DFT results

- a-InGaZnO₄ (cooling rate 3 K/ps), Ga atom (neighbours O at 1.79, 1.80 and 1.87 Å; nearest metal Zn at 2.87 Å; 1.6 Å from the defect) with the most spin in its sphere at an O vacancy (charge +1; the missing O was bonded to 2 In, 1 Ga and 1 Zn; nearest metals Ga at 1.6 Å, Zn at 2.0 Å, In at 2.1 Å, In at 2.5 Å and Zn at 3.3 Å): LAK on r²SCAN geometries (remark: not checked against measurements; a learned potential made the glass; the isotropic part lacks core polarization; this form is never the stable one in HSE06) ⁶⁹Ga Fermi-contact hyperfine constant 553 MHz, principal value of A(⁶⁹Ga) with the smallest magnitude 496 MHz, ⁶⁹Ga hyperfine principal value (intermediate in magnitude) 500 MHz, ⁶⁹Ga hyperfine tensor eigenvalue of greatest magnitude 664 MHz